Calculations on Zn₃Sr₃Te₂O₁₂ in Ia-3d, no. 230 with r2SCAN+U, scaled to measurement yield a Mn²⁺ emission energy (r2SCAN+U) of 2.38 eV.
With r2SCAN+U, scaled to measurement, we obtain for CaLaInSnO6 in Pc a Mn²⁺ emission energy (r2SCAN+U) of 1.95 eV.
With r2SCAN+U, scaled to measurement, we obtain for Zn5SCl4 in I41/a a Mn²⁺ emission energy (r2SCAN+U) of 2.24 eV.
Calculations on Be₂MgS₃ in Cc, no. 9 with r2SCAN+U, scaled to measurement yield a Mn²⁺ emission energy (r2SCAN+U) of 2.12 eV.
With r2SCAN+U, scaled to measurement, we obtain for CaSb₂O₆ in P6₃/mcm, no. 193 a Mn²⁺ emission energy (r2SCAN+U) of 2.38 eV.
With r2SCAN+U, scaled to measurement, we obtain for HfAu₂MgO₄ in C2/c, no. 15 a Mn²⁺ emission energy (r2SCAN+U) of 1.66 eV.
With r2SCAN+U, scaled to measurement, we obtain for Mg₂LaSrO₃F₃ in Pmc2₁, no. 26 a Mn²⁺ emission energy (r2SCAN+U) of 1.79 eV.
With r2SCAN+U, scaled to measurement, we obtain for AlScMgCa₂SiS₈ in P2₁/m, no. 11 a Mn²⁺ emission energy (r2SCAN+U) of 1.81 eV.
Calculations on MgSe in P6₃/mmc, no. 194 with r2SCAN+U, scaled to measurement yield a Mn²⁺ emission energy (r2SCAN+U) of 1.82 eV.
With r2SCAN+U, scaled to measurement, we obtain for LiCaCdBF₈ in I-4m2, no. 119 a Mn²⁺ emission energy (r2SCAN+U) of 2.12 eV.
With r2SCAN+U, scaled to measurement, we obtain for ZnMgBaSe₃ in Cmcm, no. 63 a Mn²⁺ emission energy (r2SCAN+U) of 1.87 eV.
With r2SCAN+U, scaled to measurement, we obtain for Ba2SrMgTa2O9 in P3m1 a Mn²⁺ emission energy (r2SCAN+U) of 1.65 eV.
Calculations on MgHfF6 in R-3 with r2SCAN+U, scaled to measurement yield a Mn²⁺ emission energy (r2SCAN+U) of 2.13 eV.
Calculations on Zn5SbO7F in P213 (ion: Mn2+) with r2SCAN+U, scaled to measurement yield a Mn²⁺ emission energy (r2SCAN+U) of 2.53 eV.
With r2SCAN+U, scaled to measurement, we obtain for MgB₂F₈ in C2/m, no. 12 a Mn²⁺ emission energy (r2SCAN+U) of 2.24 eV.
Calculations on Ta₃Zn₄Sr₈SbO₂₀F₄ in P-1, no. 2 with r2SCAN+U, scaled to measurement yield a Mn²⁺ emission energy (r2SCAN+U) of 1.51 eV.